Within r²SCAN+rVV10, the (100) face of As1 Cl5 Cs2 (I4mm) is found to have a surface energy σ of 0.21 J/m².
Within DFT (r2SCAN), the (211) face of Np-Pd compound NpPd8 (I4/mmm) is found to have a surface energy σ of 1.60 J/m².
Within DFT (r2SCAN), the (131) face of Ta-Mo-Co compound Ta3MoCo2 (Fmm2) (without spin polarization) is found to have a surface energy σ of 2.85 J/m².
The (010) face of orthorhombic perovskite CaIrO3 was studied in DFT (r2SCAN), where its surface energy σ equals 1.42 J/m².
The (210) face of tungsten cobalt silicide (WCoSi) (Pnma) was studied in DFT (r2SCAN), where its surface energy σ equals 2.53 J/m².
The (111) surface of Cu3Ga (Pm-3m) was studied in DFT (r2SCAN), where its surface energy σ equals 1.24 J/m².
The (33-1) surface of Cu2GaS3 (Cc) was studied in DFT (r2SCAN), where its surface energy σ equals 0.59 J/m².
Within r²SCAN+rVV10, the (116) face of Cd1 Hg4 Se4 Te1 (I-4m2) is found to have a surface energy σ of 0.34 J/m².
The (213) face of indium tin antimonide (InSn2Sb) (I-42d) was studied in r²SCAN+rVV10, where its surface energy σ equals 0.64 J/m².
Within r²SCAN+rVV10, the (001) face of lead magnesium oxide (Pb23MgO24) (Amm2) is found to have a surface energy σ of 0.19 J/m².
Within r²SCAN+rVV10, the (101) face of As1 Ba2 I1 S3 (Pnma) is found to have a surface energy σ of 0.44 J/m².
Within DFT (r2SCAN), the (0001) face of Mn-Ni-Al compound MnNi4Al3 (R-3m) is found to have a surface energy σ of 2.10 J/m².
Within r²SCAN+rVV10, the (110) face of Br4 Na1 Sb1 (P2/c) is found to have a surface energy σ of 0.20 J/m².
Within DFT (r2SCAN), the (111) face of zirconium aluminum germanide (Zr2AlGe) (Amm2) is found to have a surface energy σ of 1.67 J/m².
Within DFT (r2SCAN), the (021) face of indium aluminum phosphide (InAl2P3) (Cc) is found to have a surface energy σ of 1.11 J/m².
The (11-20) face of Zr-Cu-Pb compound Zr5CuPb3 (P6_3/mcm) was studied in r²SCAN+rVV10, where its surface energy σ equals 1.72 J/m².
The (001) face of perovskite YFeO3 was studied in r²SCAN+U, where its surface energy σ equals 1.48 J/m².
The (021) face of barium strontium ruthenium oxide (Ba3SrRu2O9) (C2/c) was studied in DFT (r2SCAN) (remark: may be polar), where its surface energy σ equals 0.98 J/m².
The (110) surface of Cu2ZrIn (Fm-3m) was studied in DFT (r2SCAN), where its surface energy σ equals 1.58 J/m².
The (112) face of Cu-Cd-Ga compound Cu15CdGa4 (P4/mmm) was studied in DFT (r2SCAN), where its surface energy σ equals 1.43 J/m².
Within DFT (r2SCAN), the (105) surface of RbBaAg2Te4 (I4mm) is found to have a surface energy σ of 0.30 J/m².
The (110) face of niobium osmium boride (Nb2OsB2) (P4/mnc) was studied in DFT (PBEsol), where its surface energy σ equals 3.35 J/m².
Within DFT (r2SCAN), the (100) surface of CuMg2InS4 (Pmn21) is found to have a surface energy σ of 0.58 J/m².
The (011) face of vanadium gallium germanide (V12Ga3Ge) (Pmmm) was studied in DFT (r2SCAN), where its surface energy σ equals 2.25 J/m².
The (301) face of Ag-Al compound Ag7Al3 (Pmmn) was studied in DFT (r2SCAN), where its surface energy σ equals 1.00 J/m².
The (100) face of Mn-Ni-Ga compound Mn4Ni15Ga (P4/mmm) was studied in DFT (r2SCAN), where its surface energy σ equals 2.41 J/m².
The (100) face of tin selenide (SnSe2) (P2_1/c) was studied in r²SCAN+rVV10, where its surface energy σ equals 0.13 J/m².
The (201) face of Ge1 Sc4 Te3 (Cmmm) was studied in DFT (r2SCAN), where its surface energy σ equals 0.49 J/m².
Within DFT (r2SCAN), the (120) face of hafnium niobium antimonide (HfNb4Sb4) (I4/m) is found to have a surface energy σ of 1.06 J/m².
The (110) face of As7 Ca8 F8 Mg8 O32 Se1 (C2) was studied in DFT (r2SCAN), where its surface energy σ equals 1.04 J/m².
Within DFT (r2SCAN), the (110) surface of BaMgSn2 (Pnma) (remark: perhaps lowered by a distortion) is found to have a surface energy σ of 0.53 J/m².
The (30-31) face of hexagonal Mn3Ge was studied in DFT (r2SCAN), where its surface energy σ equals 1.31 J/m².